We ran HSE06 hybrid DFT on the complex formed by Si at the Zr position and F at the O position in monoclinic zirconia (#14) (charge 0, spin 1/2, on the O site with 4 Zr at a mean 2.21 Å, about C1 symmetry, nucleus: Zr with 7 O at 2.05 to 2.28 Å, 3.43 Å from the atom with the most spin) (remark: this charge is never the stable one; the isotropic part is numerically unsure by about 3 MHz; the isotropic part lacks core polarization) and found that its principal ⁹¹Zr hyperfine value (smallest in size) is -6.38 MHz, its principal ⁹¹Zr hyperfine value (middle in size) is -6.92 MHz and its principal ⁹¹Zr hyperfine value (largest in size) is -10.2 MHz.